Simulation summary

Within r2SCAN meta-GGA, a complex of germanium incorporated on the zirconium sublattice and germanium incorporated on the zirconium sublattice in monoclinic zirconium oxide (net charge 0 e) is found to have an atoms-in-molecules (AIM) charge of one oxygen atom 1.2 Å from the defect's center of -1.29 e, an atoms-in-molecules (AIM) charge of one oxygen atom 2.0 Å from the defect's center of -1.30 e, an atoms-in-molecules (AIM) charge of one oxygen atom 2.1 Å from the defect's center of -1.29 e, an atoms-in-molecules (AIM) charge of one oxygen atom 2.3 Å from the defect's center of -1.29 e, an atoms-in-molecules (AIM) charge of one oxygen atom 2.7 Å from the defect's center of -1.32 e and an atoms-in-molecules (AIM) charge of one oxygen atom 2.8 Å from the defect's center of -1.34 e.
Within r2SCAN meta-GGA, Al on Hf's site next to S on O's site in monoclinic HfO2 (P21/c) (charge +3, on the O site with 3 Hf at 2.04 to 2.14 Å) is found to have an atoms-in-molecules (AIM) charge of one oxygen atom 2.0 Å from the defect's center of -1.27 e, an atoms-in-molecules (AIM) charge of one oxygen atom 2.1 Å from the defect's center of -1.31 e, an average Bader charge of 2 O atoms 2.3 Å from the defect center of -1.42 e, an atoms-in-molecules (AIM) charge of one oxygen atom 2.6 Å from the defect's center of -1.45 e, an atoms-in-molecules (AIM) charge of one oxygen atom 2.7 Å from the defect's center of -1.45 e and an atoms-in-molecules (AIM) charge of one hafnium atom 3.2 Å from the defect's center of 2.58 e.